Crystal	Space group	Functional	Bulk modulus [GPa]
Mn2Fe2Ni	I4mm	SevenNet-0 (machine-learned potential)	291
Sc2SnSb	R-3m	PBEsol	68
cubic Rh₄Sn₃Pb₅	No. 215	PBEsol	96
monoclinic InSb₃SeTe₅	No. 6	PET-OMat-S+D3(BJ) (machine-learned potential)	36
monoclinic Ti₂Sn₂O₇	No. 12	PBEsol	96
tetragonal Al₇PSb₆	No. 119	SevenNet-0 (machine-learned potential)	54
Mg2Y3In	P-3m1	MACE-MPA-0 (machine-learned potential)	50
tetragonal ordered SrW₀.₅Mo₀.₅O₄	No. 82	PET-OMat-S (machine-learned potential)	63
tetragonal MgAu₂Ga	No. 123	PET-OMat-S (machine-learned potential)	84
orthorhombic Rb₄Li₂BiSb	No. 38	HSEsol	14
cubic Nb₂TaMo	No. 225	PBEsol	211
tetragonal ordered HfGeSe₀.₂₅S₀.₇₅	No. 107	PET-OMat-S (machine-learned potential)	119